Calculated properties

## dimerized silicon (100)-(2×1) whose dimers each carry one hydrogen atom and one NH2 group, the latter always on the same side of the row, reaction N-H* + Si2Cl6 → N-Si(SiCl3)Cl2* + HCl (first ligand exchange; SiCl3 = trichlorosilyl), in-plane supercell area of 1.18 nm²
transition-state theory on HSE06-D3(BJ)//r²SCAN+rVV10 with a ωB97M-V cluster correction results
remark: r2SCAN+rVV10 missed its lab check on barriers
decadic logarithm of the rate of passage over the barrier (s⁻¹ per empty site) starting from gas at 1 Torr and 200 °C: 3.4
decadic logarithm of the rate of passage over the barrier (s⁻¹ per empty site) starting from gas at 1 Torr and 300 °C: 2.6
decadic logarithm of the rate of passage over the barrier (s⁻¹ per empty site) starting from gas at 1 Torr and 400 °C: 2.1

## silanol-terminated SiO2(101) in the α-cristobalite structure, αOH = 4.9 OH/nm² (single silanols only), reaction O-WF5* + AlMe3 → O-WMeF4* + AlMe2F (ligand swap with a co-reactant; following O-H* + WF6 → O-WF5* + HF; the grafted W is bonded to one O of the surface), A = 1.63 nm² per surface cell
transition-state theory on RPBE//r²SCAN+rVV10 results
remark: not checked against measurements; a higher saddle may lie on the way; a lower path may exist
decadic logarithm of the rate per available site in 1/s, from the gas phase over the barrier, at 1 Torr and 100 °C: -12.4
decadic logarithm of the rate per available site in 1/s, from the gas phase over the barrier, at 1 Torr and 200 °C: -10.1
decadic logarithm of the rate per available site in 1/s, from the gas phase over the barrier, at 1 Torr and 300 °C: -8.6
decadic logarithm of the rate per available site in 1/s, from the gas phase over the barrier, at 1 Torr and 400 °C: -7.5

## β-Si3N4(0001) with 6.0 × 10¹⁴ Si-H and 6.0 × 10¹⁴ NH cm⁻², etch step (*N)2(*NH)SiH + H2O(g) → (*N)2(*NH)Si(OH) + H2(g) (H2O replacing H), simulation cell of 1.50 nm²
transition-state theory on HSE06-D3(BJ)//r²SCAN+rVV10 with a CCSD(T) cluster correction results
remark: r2SCAN+rVV10 missed its lab check on barriers
log base 10 of the number of barrier crossings per second per open site from the gas at 25 °C and 1 Torr: -23.8
log base 10 of the number of barrier crossings per second per open site from the gas at 250 °C and 1 Torr: -13.0
log base 10 of the number of barrier crossings per second per open site from the gas at 600 °C and 1 Torr: -7.2
log10 of the elementary-step rate constant in s⁻¹ from the adsorbed state at T = 25 °C: -18.7
log10 of the elementary-step rate constant in s⁻¹ from the adsorbed state at T = 250 °C: -5.9
log10 of the elementary-step rate constant in s⁻¹ from the adsorbed state at T = 600 °C: 0.9

## Ge(001)-(2×1):H surface, apart from the reacting sites, reaction GeH3SiH3(g) → GeH2SiH3* + H* (dissociative adsorption) at the two atoms of one dimer (bare Ge and bare Ge), A = 2.56 nm² per surface cell
transition-state theory on HSE06-D3(BJ)//r²SCAN+rVV10 results
remark: r2SCAN+rVV10 missed its lab check on barriers
decadic logarithm of the rate per available site in 1/s, from the gas phase over the barrier, at 1 Torr and 300 °C: 2.1
decadic logarithm of the rate per available site in 1/s, from the gas phase over the barrier, at 1 Torr and 400 °C: 2.0
decadic logarithm of the rate per available site in 1/s, from the gas phase over the barrier, at 1 Torr and 500 °C: 1.9
log10 k_ads→TS (k in s⁻¹) at 300 °C: 7.4
log10 k_ads→TS (k in s⁻¹) at 400 °C: 8.1
log10 k_ads→TS (k in s⁻¹) at 500 °C: 8.7